Relaxed structures from a DFT study of Mg on Hf's site next to W on Hf's site in HfZrO4 (Pc); polar orthorhombic phase, Hf and Zr in alternate (001) planes

They can include metastable forms, forms that only their symmetry keeps from distorting, and reference structures, such as a clean host or a free molecule. Many lattices were held, and may come from another functional. Learned potentials proposed many of the starting structures, and made any amorphous part.

A supercell with the defect (22 Hf, 1 Mg, 96 O, 1 W and 24 Zr atoms, charge +1, net moment 1 μB), relaxed in HSE06:
144
Lattice="-5.2731 -10.1022 5.0861 -5.25 5.0511 -10.1482 5.2808 -5.0511 -10.1641" pbc="T T T"
Zr -0.143 -1.169 -17.79
O -1.385 0.171 -16.471
O -1.562 -4.997 -16.421
O -0.737 -2.25 -15.986
W -2.413 -6.236 -15.213
Hf 0.241 -3.822 -15.188
Hf -2.435 -1.175 -15.226
Mg -5.079 -9.053 -15.067
O -3.652 -5.278 -14.058
O -1.144 -4.888 -13.993
O -3.81 -0.192 -13.952
O -1.179 0.176 -13.959
O -1.95 -7.177 -13.581
O -4.526 -7.923 -13.352
O -4.534 -2.917 -13.43
O 0.738 -2.853 -13.42
O -1.896 -2.186 -13.441
Zr -2.83 -8.936 -12.692
Zr -0.098 -6.216 -12.695
Zr 2.528 -3.885 -12.688
Zr -2.741 -3.847 -12.678
Zr -0.135 -1.159 -12.672
Zr -2.791 1.202 -12.67
Zr -5.419 -6.319 -12.639
O -4.033 -5.228 -11.452
O 3.811 -4.931 -11.463
O -4.034 -10.287 -11.385
O -1.413 -9.918 -11.414
O 1.21 -5.2 -11.417
O -1.401 -4.873 -11.428
O -4.036 -0.177 -11.395
O -1.404 0.193 -11.402
O -3.352 -7.9 -10.868
O -0.743 -7.26 -10.945
O -3.343 -2.85 -10.884
O 1.999 -2.839 -10.87
O -5.98 -2.21 -10.875
O -0.701 -2.2 -10.888
O -3.353 2.214 -10.863
O -5.987 -7.256 -10.835
Hf 0.185 -8.91 -10.187
Hf -2.448 -6.227 -10.16
Hf 2.834 -6.205 -10.152
Hf -5.078 -3.891 -10.162
Hf -2.437 -11.258 -10.14
Hf -5.071 -8.934 -10.125
Hf 0.191 -3.866 -10.143
Hf -2.439 -1.168 -10.143
Hf -5.073 1.181 -10.12
O -3.81 -10.273 -8.861
O -1.184 -9.905 -8.904
O -3.83 -5.226 -8.906
O 1.412 -5.246 -8.896
O -6.467 -4.87 -8.878
O -1.195 -4.865 -8.902
O 4.018 -4.903 -8.872
O -3.817 -0.194 -8.873
O -1.18 0.174 -8.884
O -6.445 0.176 -8.826
O 0.698 -7.929 -8.361
O 3.34 -7.261 -8.369
O -1.921 -7.227 -8.369
O 0.722 -2.859 -8.375
O -1.922 -2.188 -8.361
O -1.884 -12.276 -8.319
O -4.553 -7.919 -8.33
O -7.192 -7.217 -8.324
O -4.564 -2.874 -8.349
O -7.166 -2.194 -8.327
O -4.556 2.171 -8.332
Zr -0.129 -11.262 -7.689
Zr -2.777 -8.904 -7.585
Zr 2.448 -8.883 -7.622
Zr -5.415 -6.235 -7.598
Zr -0.157 -6.224 -7.616
Zr -8.045 -3.915 -7.643
Zr -2.783 -3.866 -7.612
Zr 2.495 -3.898 -7.632
Zr -5.399 -1.208 -7.597
Zr -0.155 -1.192 -7.603
Zr -2.791 1.198 -7.603
O -4.055 -10.265 -6.301
O 1.184 -10.334 -6.302
O -1.411 -9.975 -6.333
O -9.239 -5.165 -6.323
O -4.03 -5.228 -6.332
O 1.223 -5.24 -6.332
O -1.411 -4.874 -6.332
O -6.648 -4.788 -6.313
O -4.106 -0.131 -6.323
O -1.428 0.174 -6.329
O -0.686 -12.399 -5.796
O -3.354 -7.897 -5.79
O 1.894 -7.91 -5.817
O -0.738 -7.276 -5.826
O -5.991 -7.212 -5.785
O 1.909 -2.864 -5.799
O -3.398 -2.816 -5.826
O -8.492 -2.599 -5.757
O -0.735 -2.215 -5.815
O -3.332 2.211 -5.77
O -5.993 -2.104 -5.665
Hf 0.17 -8.915 -5.081
Hf -7.742 -6.182 -5.063
Hf -2.448 -6.221 -5.064
Hf 0.19 -3.868 -5.055
Hf -2.437 -1.186 -5.055
Hf -2.491 -11.243 -5.015
Hf -5.098 -8.889 -5.048
Hf -5.07 -3.884 -5.048
O -3.813 -10.247 -3.79
O -1.125 -9.982 -3.818
O -3.83 -5.209 -3.813
O -1.186 -4.893 -3.8
O -6.481 -4.846 -3.797
O -3.8 -0.179 -3.798
O -1.174 0.183 -3.811
O -9.091 -5.281 -3.746
O -4.556 -7.903 -3.255
O -1.907 -7.253 -3.287
O -7.188 -7.235 -3.264
O -4.572 -2.867 -3.257
O 0.702 -2.859 -3.267
O -1.919 -2.193 -3.288
O -1.955 -12.274 -3.237
Zr -2.781 -8.902 -2.496
Zr -5.44 -6.227 -2.519
Zr -0.143 -6.249 -2.522
Zr -2.773 -3.856 -2.512
Zr -0.13 -1.141 -2.47
O -4.065 -10.28 -1.25
O -1.429 -9.928 -1.24
O -4.052 -5.228 -1.249
O -1.415 -4.88 -1.231
O -3.355 -7.902 -0.709
O -5.988 -7.237 -0.696
O -3.374 -2.836 -0.728
O -0.724 -2.205 -0.708
Hf -2.475 -11.296 0.008
Hf -5.099 -8.925 0.01
Hf -2.446 -6.237 0.033
O -3.841 -10.282 1.255
O -3.841 -5.226 1.271
O -4.535 -7.909 1.807
